According to PBEsol, Si3C2Ge(100) (space group I-4m2, #119) (film 4.9 angstroms in thickness) has a WF of 4.96 eV.

At the PBEsol level, LaPt2Si (space group R-3m, #166) shows a unit-cell edge length a of 4.185 Å and a lattice constant c of 15.67 Å.

At the LDA level, Fe substituting for Mo in WMoS4 (space group P-6m2) (1 in 4) shows a total spin magnetic moment of the cell of 2 Bohr magnetons and a largest atomic spin magnetic moment of 1.638 Bohr magnetons.

At the PBEsol level, rutile hafnia(001) (film 11.2 angstroms in thickness) shows a computed E_g (direct) of 3.572 eV. Experimentally, bulk HfO2 (phase not stated) has a smallest direct gap of 5.9 eV.

At the WC level, cadmium tin phosphide(11-20) (space group P3m1, #156) (film 4.1 angstroms in thickness) (remark: doubtful: it includes the strain energy of another functional's geometry) shows a surface energy σ of 0.45 J m⁻².

At the HSE06@PBE level, a sheet of SnGeSe2 (space group P21/m) (2 layers) shows a computed E_g (direct) of 1.323 eV.

At the rev-vdW-DF2 level, a sheet of SnSb2S2Te2 (space group R3m) (1 layer) shows a computed energy gap of 0.42 eV.

At the PBEsol level, SnGe5N8 (space group Pm, #6) shows an average distance from each atom to its closest neighbor of 1.851 Å, a unit-cell edge length a of 8.106 Å, a unit-cell edge length b of 3.139 Å, a lattice constant c of 8.202 Å, an interaxial angle β in the conventional cell of 119.1 degrees and a mean bond length at the Sn site for 4-fold coordination of 1.992 Å.

According to MACE-MPA-0 (machine-learned potential), Sn2SiGeO8 (space group Immm) has an isotropic aggregate V_S of 4.321 km/s and a Θ_D (elastic) of 650.3 K.

At the r2SCAN level, a neutral vacant niobium site (Vac_Nb) in WC-type niobium mononitride (36-atom supercell at -0.8% equibiaxial strain parallel to (0001), N-rich growth conditions) shows an E_f of 1.12 eV.

According to HSE06@PBE, a sheet of HfSn3Se3S5 has a computed energy gap of 1.15 eV.

According to AM05, anatase-type zirconium dioxide(100) (film 6.0 angstroms in thickness) (remark: doubtful: it includes the strain energy of another functional's geometry) has a surface energy σ of 0.95 J m⁻². Measurements on ZrO2 (monoclinic, P21/c) find a mean surface energy of 3.4 J/m² (surface enthalpy, anhydrous surface, averaged over facets, calorimetry on nanoparticles).

According to PET-OMat-S (machine-learned potential), neutral antisite sulfur on the hafnium sublattice (S_Hf) in a sheet of hafnium disulphide (Hf-rich limit, 36-atom supercell) has an E_f of 6.92 eV.

According to PET-MAD-S 1.6 (machine-learned potential), Au2Ag7InSn2 (space group Amm2) has an isotropic aggregate V_S of 1.188 km/s and a Θ_D (elastic) of 149.3 K.

At the RPBE level, orthorhombic iron ditelluride (remark: doubtful: it includes the strain energy of another functional's geometry) shows a ΔE_f of -0.09 eV per atom. In experiments on FeTe2 (Pnnm), the formation enthalpy is -17.2 kcal/mol (298 K).

According to HSE03, an arsenic-on-tellurium substitution (As_Te) (site 3 of 3) in a sheet of Al2TeSe (with 16.7% arsenic) has an ionization energy of 5.68 eV.